According to DFT-PBEsol, neutral H in an interstitial position (H_i) in Ti2Ta2CoAl7 [#44] (supercell of 24 atoms) has a N(E) within ~0.4 eV of E_F of 0.562 states/eV per atom, a spin polarization ratio near the Fermi energy of -1.07 %, a total spin moment per cell of 0.622 μB and a max. atomic spin moment m_s of 0.315 μB.
According to DFT-PBEsol, Tl substituting for Hg in AgHg2GaTe4 [I-42m] (1 in 8) has a theoretical highest occupied to lowest unoccupied eigenvalue gap of 0.000 eV.
According to PBEsol+DMFT, B2 CoGa [#221] has a largest paramagnetic-state d-shell local moment at long times of 0.209 μB and a largest instantaneous d-shell magnetic moment of 1.368 μB.
According to DFT-HSE06, the Mo2Ru3Ni(11-20) surface [#187] (8.2 Å thick layer) has a theoretical bandgap of 0.00 eV.
At the DFT-PBEsol level, Ti3W2Zn [#123] (remark: without LO-TO splitting) shows a highest-frequency Γ mode without LO–TO splitting of 282 1/cm.
According to PBEsol+DMFT, a neutral Cr-on-Ti antisite in Cr2TiHf2N5 [R-3m] (40-atom cell) has a largest paramagnetic-state d-shell local moment at long times of 2.698 μB and a largest instantaneous d-shell magnetic moment of 2.991 μB.
At the HSE03 level, a (101)-oriented film of Ti4PtZn (roughly 9 Å in thickness, outermost Ti sites occupied by Nb) shows a theoretical bandgap of 0.00 eV.
At the DFT (LDA) level, the In2SnTeO8(010) surface [#65] (10.5 Å thick layer) (remark: doubtful: it includes the strain energy of another functional's geometry) shows a surface formation energy of 0.71 J/m².
At the HISS level, the (001) surface of BaAgF5 [P-1] (7.6 Å film) shows an E_vac − E_CBM of 6.37 eV.
At the DFT-HSE06 level, the CaCo2BP(100) surface [#107] (7.2 Å thick layer) shows a N(E) within ~0.2 eV of E_F of 0.362 states/eV per atom.
According to TM, the CoFe(110) surface [#221] (4.0 Å thick layer) has a net magnetization of 2.27 Bohr magnetons per atom.
According to r2SCAN+SOC, a Ga dopant on a C site (GaC) in B6C [#166] (12.5% Ga doping) has a N(E) within ~0.4 eV of E_F of 0.068 states/eV per atom.
According to HSEsol, a Si dopant on a Ga site (SiGa) in a sheet of Mn2Ga2Se5 (12.5% Si doping) (remark: not the ground state; doubtful: this k-mesh is coarse for a metal) has a work function φ of 3.75 eV.
At the DFT-r2SCAN level, a neutral Pd monovacancy (VPd) in RbPdCuF5 [#74] (supercell of 32 atoms) shows a N(E) within ~0.4 eV of E_F of 0.172 states/eV per atom, a spin polarization ratio near the Fermi energy of -47.13 %, a total spin moment per cell of 2.002 μB and a max. atomic spin moment m_s of 0.884 μB.
According to DFT-PBEsol, CaMgAgGa [#216] (remark: without LO-TO splitting) has a highest-frequency Γ mode without LO–TO splitting of 220 1/cm.
According to DFT-PBEsol, Sr4SnS5 [#87] has a formation energy of -1.85 eV/atom.